formula & symmetry & measured & theory & result \\
\hline
LiNpRbS$_3$ & Cmcm & - & r2SCAN+rVV10 shifted to the HSE06 gap & static index of refraction (electronic only) 2.17; high-frequency dielectric constant 4.72; refractive index n (λ = 589 nm) 2.28; long-wavelength birefringence 0.205; optical birefringence at 589 nm 0.253; Abbe number V$_d$ 12 \\
F$_6$FeTi & C2 & - & r2SCAN+U shifted to the HSE06 gap & static index of refraction (electronic only) 1.67; high-frequency dielectric constant 2.79; refractive index n (λ = 589 nm) 1.83; long-wavelength birefringence 0.037; optical birefringence at 589 nm 0.088; photon energy at which the direct absorption coefficient reaches 1 μm⁻¹ 2.32 eV \\
Ga$_6$O$_{14}$Sr$_5$ & P2$_1$/c & - & r2SCAN shifted to the HSE06 gap & static index of refraction (electronic only) 1.76; high-frequency dielectric constant 3.11; refractive index n (λ = 589 nm) 1.79; long-wavelength birefringence 0.025; optical birefringence at 589 nm 0.025; Abbe number V$_d$ 43 \\
K2Na4Be2O5 & P42/mnm & - & r2SCAN shifted to the HSE06 gap & static index of refraction (electronic only) 1.60; high-frequency dielectric constant 2.55; refractive index n (λ = 589 nm) 1.62; long-wavelength birefringence 0.005; optical birefringence at 589 nm 0.005; Abbe number V$_d$ 37 \\
MnO$_8$TaZr$_2$ & C2/m & - & r2SCAN+U shifted to the HSE06 gap & static index of refraction (electronic only) 2.14; high-frequency dielectric constant 4.60; refractive index n (λ = 589 nm) 2.21; long-wavelength birefringence 0.206; optical birefringence at 589 nm 0.243; Abbe number V$_d$ 20 \\
Bi$_2$Hf$_3$Ni$_4$Sb$_2$ & I$\bar{4}$2m & - & r2SCAN shifted to the HSE06 gap & static index of refraction (electronic only) 4.28; high-frequency dielectric constant 18.3; refractive index n (λ = 589 nm) 5.09; long-wavelength birefringence 0.102; optical birefringence at 589 nm 0.018; photon energy at which the direct absorption coefficient reaches 1 μm⁻¹ 1.23 eV \\
Cl$_8$OTa$_2$ & C2/m & - & r2SCAN+rVV10 shifted to the HSE06 gap & static index of refraction (electronic only) 1.84; high-frequency dielectric constant 3.38; refractive index n (λ = 589 nm) 1.90; long-wavelength birefringence 0.091; optical birefringence at 589 nm 0.117; Abbe number V$_d$ 19 \\
Al$_2$CaO$_6$Te & C2/c & - & r2SCAN shifted to the HSE06 gap & static index of refraction (electronic only) 1.84; high-frequency dielectric constant 3.38; refractive index n (λ = 589 nm) 1.88; long-wavelength birefringence 0.098; optical birefringence at 589 nm 0.106; Abbe number V$_d$ 31 \\
C15H12N6OPbS2 & P-1 & - & r2SCAN+rVV10 shifted to the HSE06 gap & static index of refraction (electronic only) 1.91; high-frequency dielectric constant 3.63; refractive index n (λ = 589 nm) 1.98; long-wavelength birefringence 0.270; optical birefringence at 589 nm 0.321; Abbe number V$_d$ 15 \\
Ba$_3$GeO$_5$ & P$\bar{4}$3m & Ba3GeO5 (tetragonal): refractive index = 1.9 (at 589 nm, least principal value) & r2SCAN shifted to the HSE06 gap & static index of refraction (electronic only) 1.82; high-frequency dielectric constant 3.32; refractive index n (λ = 589 nm) 1.85; Abbe number V$_d$ 38; photon energy at which the direct absorption coefficient reaches 1 μm⁻¹ 4.98 eV; calculated absorption threshold measured from the band-gap energy 1.11 eV \\
Br$_2$Cl$_4$Cs$_2$Pa & C2/m & - & r2SCAN+rVV10 shifted to the HSE06 gap & static index of refraction (electronic only) 1.71; high-frequency dielectric constant 2.93; refractive index n (λ = 589 nm) 1.73; long-wavelength birefringence 0.035; optical birefringence at 589 nm 0.039; Abbe number V$_d$ 46 \\
F$_6$K$_2$Np & Immm & - & r2SCAN shifted to the HSE06 gap & static index of refraction (electronic only) 1.48; high-frequency dielectric constant 2.18; refractive index n (λ = 589 nm) 1.49; long-wavelength birefringence 0.027; optical birefringence at 589 nm 0.028; Abbe number V$_d$ 77 \\
SrPb3S4 & Cmmm & - & r2SCAN+rVV10 shifted to the HSE06 gap & static index of refraction (electronic only) 3.14; high-frequency dielectric constant 9.88; refractive index n (λ = 589 nm) 3.70; long-wavelength birefringence 0.024; optical birefringence at 589 nm 0.041; photon energy at which the direct absorption coefficient reaches 1 μm⁻¹ 1.45 eV \\
CsSrNdBr6 & P-31c & - & r2SCAN+rVV10 shifted to the HSE06 gap & static index of refraction (electronic only) 1.70; high-frequency dielectric constant 2.88; refractive index n (λ = 589 nm) 1.73; long-wavelength birefringence 0.004; optical birefringence at 589 nm 0.004; Abbe number V$_d$ 31 \\
NiO$_6$RuSr & C2 & - & r2SCAN+U shifted to the HSE06 gap & static index of refraction (electronic only) 2.81; high-frequency dielectric constant 7.89; refractive index n (λ = 589 nm) 2.46; long-wavelength birefringence 0.443; optical birefringence at 589 nm 0.365; photon energy at which the direct absorption coefficient reaches 1 μm⁻¹ 1.44 eV \\
GdIIn & P$\bar{3}$m1 & - & r2SCAN+rVV10 shifted to the HSE06 gap & static index of refraction (electronic only) 3.82; high-frequency dielectric constant 14.6; refractive index n (λ = 589 nm) 2.69; long-wavelength birefringence 0.738; optical birefringence at 589 nm 1.182; photon energy at which the direct absorption coefficient reaches 1 μm⁻¹ 0.48 eV \\